Simulation summary

Task: estimate the PBEsol result for a (010) film of Cu3GeO4 (about 11 Å thick (on the ordered crystal's own axes), with S for the outermost O).
Answer: average nearest-neighbour interatomic distance 1.904 Å, z_max − z_min of the atomic positions 10.58 Å and nearest-neighbour separation between a substitutional atom and the host film 2.151 Å

Q: What does WC give for Cl replacing Se (site 1 of 2) in Li2BaSiSSe3 [Cm] (1 of 12 replaced)?
A: The total spin magnetic moment of the cell is 1 μB and the maximum local spin moment is 0.462 μB.

Task: estimate the r2SCAN result for Zr3MoRu2Si3 [Cm].
Answer: lattice constant a 6.963 Å, b 11.87 Å and unit cell dimension c 3.506 Å

Q: What does HSE06 give for a neutral vacancy on the Se sublattice (site 1 of 2) in MgCd7Se3Te5 [Cm] (calculated in a cell of 32 atoms)?
A: The calculated maximum bandgap in the neighbourhood of the Fermi energy is 1.610 eV and the calculated E_gap (HOMO-LUMO) is 1.610 eV.

Q: What does r2SCAN give for S substituting for C (site 3 of 3) in TaNb5C6 [R32] (1 in 12)?
A: The lattice constant a is 6.483 Å, the unit cell dimension c is 13.45 Å, the average bond length at the dopant site (5 nearest neighbors) is 2.348 Å and the volumetric strain based on volume per atom is 3.415 %.

Q: What does r²SCAN+rVV10 give for Pt replacing Ni (6-fold site) in Ni2AuSe3 [P-3m1] (1 of 12 replaced)?
A: The substitution energy E_sub is -0.05 eV.

Task: estimate the GW (G₀W₀@r²SCAN) result for AuHgS [C2/m].
Answer: calculated energy band gap 1.35 eV

Task: estimate the PBEsol result for a (11-20) surface slab of FrLuS2 (ca. 8 Å thick, in the ordered crystal's own setting, outermost Fr sites occupied by Rb).
Answer: ionization energy 4.39 eV

Task: estimate the SOGGA result for a (10-10) slab of Y3NiGa3Sn2 [P-62m] (slab thickness = 6.2 Å).
Answer: WF 3.54 eV

Task: estimate the BEEF-vdW result for Zn replacing Ni in Ni3N [P6_322] (1 of 18 replaced) (remark: doubtful: it includes the strain energy of another functional's geometry).
Answer: substitution energy E_sub 0.24 eV

Q: What does PET-MAD-S 1.6 (machine-learned potential) give for Ti3Nb2 [I4/mmm]?
A: The formation energy is 0.10 eV/atom.

Task: estimate the r2SCAN result for the (10-10) surface of CrRu2 [P63/mmc] (10.7 Å film) (remark: doubtful).
Answer: magnetization M 0.21 μ_B/atom

Task: estimate the SevenNet-l3i5 (machine-learned potential) result for the (001) surface of TaNO [C2/m] (19.2 Å film).
Answer: E_surf 1.07 J m⁻²

Task: estimate the HSE06 result for Ba2CuZn [Amm2].
Answer: calculated energy band gap 0.00 eV

Q: What does r2SCAN give for AgLiMnAsTe4 [I-4]?
A: The formation energy is -0.33 eV/atom.

Task: estimate the PBEsol result for a (11-20) slab of CdHg3ZnTe5 [R3m] (slab thickness = 9.1 Å).
Answer: calculated energy band gap 0.91 eV

Q: What does HSE06 give for a (100) slab of RbSrSb [P4/nmm] (slab thickness = 11.2 Å)?
A: The average nearest-neighbour interatomic distance is 3.357 Å, the height difference between the highest and lowest nuclei in the film is 8.573 Å and the minimum atomic pair distance r_min is 3.194 Å.

Q: What does HSE06 give for Rb2PdO2 [Immm]?
A: The mean atomic volume is 18.0 Å³ per atom.

Q: What does rev-vdW-DF2 give for a (100) slab of Ag2In3 [C2/m] (slab thickness = 4.5 Å) (remark: doubtful)?
A: The electronic density of states near the Fermi level (within about 0.2 eV) is 0.451 states/eV per atom.

Task: estimate the PBEsol+DMFT result for Pd substituting for Pt (site 2 of 2) in IrPt4Ni5 [P4/mmm] (6.25% Pd).
Answer: largest long-lived d-shell local moment in the paramagnetic state 0.316 μB and largest instantaneous d-shell moment m_inst 1.070 μB

Q: What does r²SCAN+D3(BJ) give for a neutral K vacancy (6-fold site) in K3TcC4N4O2 [P-1] (28-atom cell)?
A: The total spin magnetic moment of the cell is 1 μB and the maximum local spin moment is 0.270 μB.

Q: What does vdW-DF-C09 give for Ag replacing Mg in SrMg2AuGa [I4mm] (1 of 10 replaced)?
A: The electronic density of states near the Fermi level (within about 0.4 eV) is 0.552 states/eV per atom.

Q: What does SCAN+rVV10 give for a (001) slab of InGa2AlS6 [C2/c] (slab thickness = 12.4 Å)?
A: The ionization energy is 6.65 eV.

Task: estimate the HSE06 result for Nb replacing Ni in L12 Ni3Al (1 of 24 replaced).
Answer: electronic density of states near the Fermi level (within about 0.4 eV) 0.306 states/eV per atom, spin polarisation in the vicinity of the Fermi level 1.89 %, total spin magnetic moment of the cell 8.307 μB and maximum local spin moment 0.743 μB